Simulation summary

Crystal  Space group  Method  C_abs/V of a small sphere in water (400–700 nm) [μm²/μm³]  C_abs/V of a small sphere in water (700–1350 nm) [μm²/μm³]
Ca2 Cu4 Ga1 Si3  P4̄m2  DFT (r2SCAN)  27  5.5
CaCu2GaAl  P4/nmm  DFT (r2SCAN)  29  3.3
Pd2 Y1 Zn9  I4₁/amd  DFT (r2SCAN)  16  4.1
Ga3 Ta1 Zn3  R3̄m  DFT (r2SCAN)  11  8.5
Hf2 Rh1 Zn1  P4/mmm  DFT (r2SCAN)  17  5.7
Ir1 La1 Ni1 Sn2  P4/nmm  DFT (r2SCAN)  17  6.4
Rh1 Sb4 Sn1 Zr10  I422  DFT (r2SCAN)  17  5.4
Ge1 Ta2 V3  P6₃/mmc  DFT (r2SCAN)  12  3.9
C3 Hf1 N1 Zr3  R3m  DFT (r2SCAN)  12  12
Al3 Cu1 Hf2  Cm  DFT (r2SCAN)  13  5.6
Ga1 Mg2  Cmcm  DFT (r2SCAN)  5.6  1.8
YScRu  I4mm  DFT (r2SCAN)  16  5.2